## wurtzite GaN in P63mc, Mn on Ga's site, charge +1, spin 3/2, about Cs symmetry, nucleus: Ga with 4 N at 1.93 to 1.95 Å, 3.23 Å from the atom with the most spin, mean of 2 alike
HSE06 results
remark: the isotropic part lacks core polarization
principal ⁶⁹Ga hyperfine value (smallest in size): 18.1 MHz
principal ⁶⁹Ga hyperfine value (middle in size): 19.1 MHz
principal ⁶⁹Ga hyperfine value (largest in size): 23.6 MHz

## zinc blende gallium(III) arsenide in F-43m, #216, platinum on the gallium site, charge 0, spin 3/2, about Td symmetry, nucleus: Ga with 4 As at 2.45 to 2.46 Å, 6.92 Å from the atom with the most spin, mean of 12 alike
HSE06 results
remark: the ground state is unsure; the isotropic part lacks core polarization
principal ⁶⁹Ga hyperfine value (smallest in size): 1.09 MHz
principal ⁶⁹Ga hyperfine value (middle in size): 1.09 MHz
principal ⁶⁹Ga hyperfine value (largest in size): 1.62 MHz

## beta-Ga2O3 in C2/m, Mg on Ga's site next to N on O's site, charge +3, spin 1/2, on the O site with 3 Ga at a mean 1.91 Å and the Ga site with 6 O at a mean 2.00 Å, about C1 symmetry, nucleus: Ga with 4 O at 1.77 to 1.98 Å, 2.58 Å from the atom with the most spin
HSE06 results
remark: the isotropic part lacks core polarization
principal ⁶⁹Ga hyperfine value (smallest in size): 67.4 MHz
principal ⁶⁹Ga hyperfine value (middle in size): 70.3 MHz
principal ⁶⁹Ga hyperfine value (largest in size): 89.9 MHz

## theta-aluminum oxide, gallium on the aluminum site complexed with a vacant oxygen site, charge +1, spin 1/2, on the Al site with 4 O at a mean 1.77 Å and the O site with 3 Al at a mean 1.83 Å, about Cs symmetry, nucleus: Ga with 3 O at 1.83 to 1.87 Å, part of the defect and with the most spin
HSE06 results
remark: this charge is never the stable one; the isotropic part lacks core polarization
principal ⁶⁹Ga hyperfine value (smallest in size): 2171 MHz
principal ⁶⁹Ga hyperfine value (middle in size): 2172 MHz
principal ⁶⁹Ga hyperfine value (largest in size): 2431 MHz

## diamond-cubic germanium in Fd-3m, #227, gallium–vacancy pair, at the measured lattice, charge 0, spin 1/2, about Cs symmetry, nucleus: Ga with 3 Ge at 2.42 to 2.43 Å, part of the defect, 3.98 Å from the atom with the most spin
HSE06 results
remark: sensitive to the k-mesh; the isotropic part lacks core polarization
principal ⁶⁹Ga hyperfine value (smallest in size): 4.32 MHz
principal ⁶⁹Ga hyperfine value (middle in size): 5.89 MHz
principal ⁶⁹Ga hyperfine value (largest in size): 7.70 MHz

## 4H-silicon carbide in P63mc, #186, carbon on the silicon site complexed with gallium on the silicon site, 4H polytype, charge 0, spin 1/2, on the hexagonal site of Si and the quasi-cubic site of Si, about Cs symmetry, nucleus: Ga with 4 C at 1.97 to 2.20 Å, part of the defect, 2.2 Å from the atom with the most spin
HSE06 results
remark: the isotropic part lacks core polarization
principal ⁶⁹Ga hyperfine value (smallest in size): -108 MHz
principal ⁶⁹Ga hyperfine value (middle in size): -212 MHz
principal ⁶⁹Ga hyperfine value (largest in size): -214 MHz

## monoclinic zirconium dioxide in P21/c, #14, gallium on the zirconium site complexed with lanthanum on the zirconium site, charge -1, spin 1/2, about C1 symmetry, nucleus: Ga with 5 O at 1.91 to 2.05 Å, part of the defect, 2.89 Å from the atom with the most spin
HSE06 results
remark: this charge is never the stable one; the isotropic part lacks core polarization
principal ⁶⁹Ga hyperfine value (smallest in size): -39.0 MHz
principal ⁶⁹Ga hyperfine value (middle in size): -40.1 MHz
principal ⁶⁹Ga hyperfine value (largest in size): -40.6 MHz